First-principles data

Task: estimate the r²SCAN result for the 90° Shockley partial in BAs (F-43m) (Burgers vector 1/6⟨112⟩, line along ⟨110⟩, glide plane (111), core structure: glide set, with the single-period reconstruction, dipole array with cores 16 Å apart) (remark: not checked against measurements; the cell has little or no gap, so it may not be converged).
Answer: shortest B–As bond at the As dislocation core 2.02 Å, length of the most extended boron–arsenic bond at the arsenic core 2.23 Å and d(As-As) at the As core 2.86 Å